Within DFT (r2SCAN), HfRu₂Sb (space group P4/mmm, #123) is found to have a basal-plane resistivity scaling figure of merit (ρ0λ) of 39.26 10⁻¹⁶ Ω m² and a c-axis resistivity scaling figure of merit (ρ0λ) of 10.62 10⁻¹⁶ Ω m². Within DFT-PBEsol, CaAu₂GaAl (space group I4̄m2, #119) is found to have a basal-plane resistivity scaling figure of merit (ρ0λ) of 9.046 10⁻¹⁶ Ω m², a c-axis resistivity scaling figure of merit (ρ0λ) of 13.21 10⁻¹⁶ Ω m² and a Poisson's ratio (Hill) of 0.408. Within DFT (r2SCAN), Sr₃Zn (space group P4/mmm, #123) is found to have a basal-plane resistivity scaling figure of merit (ρ0λ) of 24.16 10⁻¹⁶ Ω m² and a c-axis resistivity scaling figure of merit (ρ0λ) of 20.55 10⁻¹⁶ Ω m². Within DFT (r2SCAN), IrB₃ (space group P6̄m2, #187) is found to have a basal-plane resistivity scaling figure of merit (ρ0λ) of 11.40 10⁻¹⁶ Ω m² and a c-axis resistivity scaling figure of merit (ρ0λ) of 3.859 10⁻¹⁶ Ω m².